According to HSE06, Cd substituting for Tl (site 2 of 2) in LaScTl2Se4 [P2/m] (1 in 8) (remark: doubtful: a hybrid seldom loses a moment, so this one has probably kept a false state from its start) has a theoretical widest DOS gap near the Fermi level E_F of 1.024 eV, a theoretical E_LUMO − E_HOMO of 0.000 eV, a net spin magnetic moment per cell of 0.000 μ_B and a largest local magnetic moment (spin contribution) of 0.000 μ_B.
At the r²SCAN level, the (101) surface of NiAlNO [P4/nmm] (6.3 Å film) shows a surface energy per unit area of 0.82 J/m2.
At the r2SCAN+D3(BJ) level, the Ag₂Zn₂TeO₆ (010) surface [C2/m] (13.8 Å thick layer) shows a surface energy per unit area of 0.88 J/m2.
According to optB88-vdW, the neutral Zr vacancy in ScZrP₂ [R3̄m] (52 atoms/cell) has a near-Fermi-level density of states (DOS, window half-width ≈ 0.4 eV) of 0.312 states/eV per atom.
According to HSE06, ordered Sr₀.₅Ca₀.₅Te₂ [P4/nbm] has a V/N of 33.1 Å^3/atom.
According to BEEF-vdW, Ni₇Si₃ [C2/m] (remark: doubtful: it includes the strain energy of another functional's geometry) has a formation energy per atom of -0.45 eV/atom.
At the r2SCAN+rVV10 level, TiSnPt₂Se₈ [P1̄] shows a lattice parameter a of 3.710 angstrom, a length of lattice vector b of 6.521 angstrom and a c of 11.82 angstrom.
At the SOGGA level, the TaNb₂Co₉ (0001) surface [R3̄m] (18.5 Å thick layer) (remark: doubtful: it includes the strain energy of another functional's geometry) shows a surface energy per unit area of 3.06 J/m2.
According to PBEsol, a thin film exposing the (111) face of Cs₂MnBr₆ (~12 Å thick, indexed on the ordered crystal's axes, outermost Cs replaced by Rb) has an E_vac − E_CBM of 5.23 eV.
At the PBEsol level, neutral antisite Sn on the Hf sublattice in HfNi₆Sn [P4/mmm] (32 atoms/cell) shows a near-Fermi-level density of states (DOS, window half-width ≈ 0.4 eV) of 0.631 states/eV per atom.
At the LC-ωPBE level, the neutral Se vacancy in Sr₂SnS₃Se [Ama2] (28 atoms/cell) shows a theoretical widest DOS gap near the Fermi level E_F of 7.410 eV and a theoretical E_LUMO − E_HOMO of 7.410 eV.
At the r²SCAN level, the BaRh₂GeP (100) surface [I4mm] (6.0 Å thick layer) shows a near-Fermi-level density of states (DOS, window half-width ≈ 0.2 eV) of 0.474 states/eV per atom.
According to r²SCAN, SrCoRuGe₂ [I4̄m2] has a formation energy per atom of -0.45 eV/atom.
At the PBEsol level, vanadium replacing Mn in Sc₂MnRh₅B₂ [P4/mbm] (1 out of 4) (remark: not the ground state) shows a near-Fermi-level density of states (DOS, window half-width ≈ 0.4 eV) of 0.416 states/eV per atom, a near-E_F spin polarization of 25.04 %, a net spin magnetic moment per cell of 12.43 μ_B and a largest local magnetic moment (spin contribution) of 3.672 μ_B.
At the PBEsol level, the Co₇Pt₆ (101̄1) surface [R3̄m] (4.0 Å thick layer) shows a surface energy per unit area of 2.19 J/m2.
According to r²SCAN, As replacing Te in CuZn₂GaTe₄ [I4̄2m] (1 out of 20) has a lattice parameter a of 6.046 angstrom, a c of 12.06 angstrom, a mean distance between the dopant and its 4 nearest neighbours of 2.398 angstrom and a relative change in volume per atom of -1.327 %.
At the r2SCAN+D3(BJ) level, an atomically thin sheet of AgCrO₃F [C2/m] (number of layers: 2) shows an E_vac − E_CBM of 6.10 eV.
At the r2SCAN+SOC level, the Hf₂Nb₂C₃ (001) surface [C2/m] (5.3 Å thick layer) shows a near-Fermi-level density of states (DOS, window half-width ≈ 0.2 eV) of 0.634 states/eV per atom.
At the r²SCAN level, In₂GeSTe₂ [P3m1] shows a min. optical phonon freq. at Γ (imag. as negative) of 41.33 cm⁻¹.
At the HSE06 level, the (10-10) surface of Nb2V3Al [P63/mmc] (12.7 Å film) shows a near-Fermi-level density of states (DOS, window half-width ≈ 0.2 eV) of 0.778 states/eV per atom.
According to PBEsol, Ta₂NbW₅Ge₂Si₁₄ [P4mm] (distant dopant pair) has a near-Fermi-level density of states (DOS, window half-width ≈ 0.4 eV) of 0.234 states/eV per atom and an E(pair) − E(isolated defects) of -0.021 eV.
At the OFR2 level, Sn replacing Al in Rh₃CuAl₂ [P4/mmm] (1 out of 8) shows a near-Fermi-level density of states (DOS, window half-width ≈ 0.4 eV) of 0.527 states/eV per atom.
According to mBEEF, ZrNbCo₄ [F4̄3m] (remark: doubtful) has a largest local magnetic moment (spin contribution) of 1.229 μ_B.
At the HSE06 level, Zn replacing Pd (4-fold site) in YPd₃Al₂ [P6₃/mmc] (1 out of 24) shows a near-Fermi-level density of states (DOS, window half-width ≈ 0.4 eV) of 0.351 states/eV per atom.
According to r2SCAN-L, CaLa₂Ag₂Al₇ [R3m] has a near-Fermi-level density of states (DOS, window half-width ≈ 0.4 eV) of 0.426 states/eV per atom.
At the r²SCAN level, neutral antisite Ga on the In sublattice (site 1 of 4) in In₄Ga₂P₃As₃ [Pm] (24 atoms/cell) shows a mean radial displacement of the defect's first coordination shell (positive outward) of -0.125 angstrom and a displacement d_max of the most displaced host atom of 0.152 angstrom.
At the MVS level, an atomically thin sheet of SbBO₃ [P1̄] (number of layers: 4) shows an E_vac − E_CBM of 2.57 eV.
At the PBEsol level, Sr replacing Ba in BaRhIrSn₂ [I4̄m2] (1 out of 5) shows an energy of substitution of 0.02 eV.
According to r²SCAN, the Sc₂ZnN (110) surface [Cmcm] (9.3 Å thick layer) has a surface energy per unit area of 1.77 J/m2.
At the vdW-DF-C09 level, the TiV₂Ir (110) surface [Ama2] (7.8 Å thick layer) shows a near-Fermi-level density of states (DOS, window half-width ≈ 0.2 eV) of 1.329 states/eV per atom.
According to r²SCAN, Zr₃N₂ [Immm] has an incompressibility of 192 GPa.
According to PBEsol, the (0001) surface of Mg3Bi2 [R-3c] (17.2 Å film) has an E_vac − E_CBM of 4.77 eV.